We ran DFT-r2SCAN on cubic YNi3Fe4O12 (yttrium nickel iron oxide) in Im-3, #204 (remark: the magnetic order is undecided) and found that its largest atomic moment is 3.43 μB, its magnetisation is 0.78 T and its size of the spin polarisation at Fermi level is 69 %.
We ran r2SCAN+rVV10, harmonic on 1T-Sc2CCl2 and found that its lowest optical phonon at Γ (negative if imaginary) by r2SCAN is 129 cm⁻¹, its highest phonon at Γ without the LO shift by r2SCAN is 607 cm⁻¹, its lowest phonon among the waves that double the cell (negative if imaginary) by r2SCAN is 21 cm⁻¹, its most imaginary phonon (negative, or 0 if there is none) by r2SCAN is 0 cm⁻¹, its top of the phonon spectrum by r2SCAN is 641 cm⁻¹ and its mean phonon frequency by r2SCAN is 280 cm⁻¹.
When orthorhombic Lu(CN2)F in Pmmm, #47 is calculated with an optimally tuned hybrid (PBE-based, with a spin-orbit correction), the calculated excess of the least direct gap over the band gap, by the optimally tuned hybrid is 0.47 eV.
When tetragonal KLiZnS2 (potassium lithium zinc sulfide) in I-4m2, #119 is calculated with G0W0@r2SCAN, the calculated excess of the least direct gap over the band gap by G0W0, before the exciton is 0.05 eV.
We ran r2SCAN+U on tetragonal Ra3NiO5 (radium nickel oxide) in I4/mcm, #140 and found that its calculated band gap is 0.0 eV.
When hexagonal Sr3MnN3 (strontium manganese nitride) in P6_3/m, #176 is calculated with DFT-r2SCAN, the largest atomic moment is 1.17 μB and the size of the spin polarisation at Fermi level is 77 %.
When SrZrSe3 in Pnma is calculated with r2SCAN+D3, the density is 5.38 g/cm³ and the energy above competing phases is 0 meV/atom.
When LaThTeBr5 in Pm is calculated with rev-vdW-DF2, the density is 5.98 g/cm³ and the energy above competing phases is 40 meV/atom.
We ran DFT-r2SCAN on tetragonal ScHf4N5 (scandium hafnium nitride) in I4/m, #87 (wavelength: 633, thickness: 10) and found that its redness a* is -3, its yellowness b* is 11, its chroma C* is 11, its share of sunlight that a flat surface absorbs is 12 %, its share of daylight that a film 10 nm thick passes is 72 % and its width of the hyperbolic range of photon energy is 0.00 eV.
We ran DFT-r2SCAN on cubic Li2CuSb (lithium copper antimonide) in F-43m, #216 and found that its density is 5.30 g/cm³, its energy above competing phases is 23 meV/atom and its cohesive energy is 2.87 eV/atom.
When hexagonal ScCuSi (scandium copper silicide) in P6_3/mmc, #194 is calculated with DFT-r2SCAN, the density is 4.77 g/cm³, the energy above competing phases is 40 meV/atom, the cohesive energy is 4.85 eV/atom and the states at Fermi level is 0.39 per eV per atom. As measured, ScCuSi (TiNiSi type, Pnma) has a density of 4.81 g/cm³ (X-ray density, X-ray diffraction).
When tetragonal Na2(OH)I in I4/mmm, #139 is calculated with DFT-PBE, the volume is 30 Å³/atom.